r2SCAN+rVV10 predicts that C5H8N4OS (P21/c) has a mean Bader basin volume (C) of 8.4 Å³, a mean Bader basin volume (H) of 4.1 Å³, a mean Bader basin volume (O) of 16.7 Å³, a mean Bader basin volume (N) of 15.1 Å³ and a mean Bader basin volume (S) of 26.9 Å³. r2SCAN+rVV10 predicts that Rb3SbAt (C2/m) has a nearest neighbours (Sb–Sb) of 2.93 Å, a nearest neighbours (Rb–Rb) of 3.49 Å, a nearest neighbours (Rb–Sb) of 3.66 Å and a nearest neighbours (Rb–At) of 3.70 Å. r2SCAN+rVV10 gives RuC3O3Br2 (C2/m) an elastic constant (C46) of 0.1 GPa. r²SCAN predicts that CuTiZr2 (P4/mmm) has a nearest neighbours (Zr–Cu) of 2.85 Å and a nearest neighbours (Zr–Ti) of 3.02 Å. HSE06 gives C16H15F3N2S (P-1) a computed least direct gap of 4.30 eV and a computed band gap with spin-orbit coupling of 4.24 eV. HSE06 predicts that BiRh2Te2 (P63/mmc) has a computed band gap with spin-orbit coupling of 0.00 eV. r2SCAN+rVV10 gives MnHg4Te5 (I-4) a formation energy of -0.2 eV per atom. r²SCAN gives Ag5Ba6 (Immm) a mean Bader basin volume (Ba) of 33.3 Å³ and a mean Bader basin volume (Ag) of 41.4 Å³. r2SCAN+rVV10 gives In4Hg3Cl4 (Amm2) an electron effective mass of 0.29 electron masses. r²SCAN predicts that Au2MgBa (Pnma) has a permittivity at 633 nm (ε1) of -9.2 and a permittivity at 633 nm (ε2) of 12. r²SCAN gives Fe4MnTa5 (P4/mmm) a magnetic moment of 0.4 μB per atom. r²SCAN predicts that InAg4La5 (P4/mmm) has a states at the Fermi level per eV per atom of its element (La 5d) of 1.04, a states at the Fermi level per eV per atom of its element (La 4f) of 0.10, a states at the Fermi level per eV per atom of its element (Ag 4d) of 0.061, a states at the Fermi level per eV per atom of its element (In 5s) of 0.045 and a states at the Fermi level per eV per atom of its element (In 5p) of 0.26. r2SCAN+U gives NbFeSr4O8 (Cmmm) a hole mass (along a) of 6.0 m_e, a hole mass (along c) of 14 m_e and a hole mass (along b) of 22 m_e. r2SCAN with spin–orbit coupling predicts that C15H13IN2OS (P-1) has a valence spin splitting of 0.00 meV, a valence spin splitting coefficient α of 0.00 eV Å, a conduction spin splitting of 0.00 meV and a conduction spin splitting coefficient α of 0.00 eV Å. r²SCAN predicts that Ca2CuWO6 (P21/c) (remark: elastically unstable) has an elastic constant (C44) of 95.6 GPa, an elastic constant (C55) of 79.4 GPa, an elastic constant (C66) of -49.3 GPa, an elastic constant (C15) of 10.0 GPa, an elastic constant (C25) of -5.1 GPa and an elastic constant (C35) of 16.7 GPa. r2SCAN+U+rVV10 predicts that TiTlNa2Br6 (P1) has a mean Bader basin volume (Na) of 9.6 Å³, a mean Bader basin volume (Tl) of 32.5 Å³, a mean Bader basin volume (Ti) of 10.6 Å³ and a mean Bader basin volume (Br) of 39.7 Å³. r2SCAN+U gives Ca2CoHfO6 (P21/c) a sizes of spin moments (with spin-orbit coupling, Co) of 1.00 μB. r²SCAN predicts that MnZnSr2O2S2 (P3m1) has a hole mass (in the ab plane) of 5.1 m_e. r2SCAN+rVV10 predicts that BiSn2Zn (R3m) has a states at the Fermi level per eV per atom of its element (Zn 3d) of 0.009, a states at the Fermi level per eV per atom of its element (Sn 5s) of 0.065, a states at the Fermi level per eV per atom of its element (Sn 5p) of 0.38, a states at the Fermi level per eV per atom of its element (Bi 6s) of 0.036 and a states at the Fermi level per eV per atom of its element (Bi 6p) of 0.39. r²SCAN predicts that Ir2NiGa (Fm-3m) has an absorption of a small sphere in water (400 to 700 nm) of 12 μm²/μm³ and an absorption of a small sphere in water (700 to 1350 nm) of 3.8 μm²/μm³. r²SCAN predicts that ordered YIn0.25Ga0.75 (Pmm2) has an electrons per atom (filled shells, Y 4d) of 1.9, a band centre from the Fermi level (filled shells, Y 4d) of -1.53 eV, an electrons per atom (filled shells, In 5s) of 1.1, a band centre from the Fermi level (filled shells, In 5s) of -5.73 eV, an electrons per atom (filled shells, In 5p) of 2.4 and a band centre from the Fermi level (filled shells, In 5p) of -1.89 eV. r2SCAN+rVV10 shifted to the HSE06 gap predicts that AuLaSrTe2Se (Cmcm) has a refractive index at 589 nm (along a) of 3.50, a refractive index at 589 nm (along b) of 3.54 and a refractive index at 589 nm (along c) of 3.40. r2SCAN+rVV10 gives Bi4AuPt2 (Fd-3m) a mean Bader basin volume (Pt) of 24.5 Å³, a mean Bader basin volume (Au) of 32.5 Å³ and a mean Bader basin volume (Bi) of 28.2 Å³. r²SCAN gives Zn2Pt2Sr (I4/mmm) an interband ε2 (0.5 eV) of 55, an interband ε2 (0.75 eV) of 27, an interband ε2 (1 eV) of 22, an interband ε2 (1.25 eV) of 17, an interband ε2 (1.5 eV) of 12 and an interband ε2 (2 eV) of 15. r2SCAN+rVV10 shifted to the HSE06 gap predicts that MgSbSe2Br (C2/m) has a refractive index at 589 nm (at 33° from c) of 2.72, a refractive index at 589 nm (at 32° from a) of 3.36 and a refractive index at 589 nm (along b) of 3.39. r2SCAN+rVV10 gives C16H10Fe2N2O5S (P-1) an electrons per atom (filled shells, N 2p) of 3.4, a band centre from the valence band top (filled shells, N 2p) of -5.64 eV, an electrons per atom (filled shells, H 1s) of 0.7, a band centre from the valence band top (filled shells, H 1s) of -6.61 eV, an electrons per atom (filled shells, Fe 3d) of 6.8 and a band centre from the valence band top (filled shells, Fe 3d) of -1.88 eV. r²SCAN predicts that YZrSi2 (Amm2) has an interband ε2 (3 eV) of 15 and an interband ε2 (5 eV) of 11. r2SCAN shifted to the HSE06 gap predicts that HfTmF7 (P21) has a refractive index at long wavelengths of 1.47, an electronic permittivity of 2.17, a refractive index at 589 nm of 1.48, a birefringence at long wavelengths of 0.013, a birefringence at 589 nm of 0.014 and a Abbe number of 96. r2SCAN+rVV10 predicts that Y6InAs2Se3 (C2/m) has a band centre from the Fermi level (filled shells, As 4s) of -11.31 eV, an electrons per atom (filled shells, As 4p) of 3.9, a band centre from the Fermi level (filled shells, As 4p) of -3.19 eV, an electrons per atom (filled shells, Se 4p) of 4.6 and a band centre from the Fermi level (filled shells, Se 4p) of -4.75 eV. r2SCAN+U predicts that quadruple perovskite Mn4Cu3EuO12 has a bulk modulus of 214 GPa. r²SCAN gives La7Rh2Ge2 (Imm2) an electrons per atom (filled shells, La 5d) of 2.1, a band centre from the Fermi level (filled shells, La 5d) of -1.79 eV, an electrons per atom (filled shells, La 4f) of 0.2, a band centre from the Fermi level (filled shells, La 4f) of -1.59 eV, an electrons per atom (filled shells, Rh 4d) of 8.3 and a band centre from the Fermi level (filled shells, Rh 4d) of -2.69 eV. r²SCAN predicts that TcSr2O4 (I4/mmm) has a magnetic moment of 0.0 μB per atom.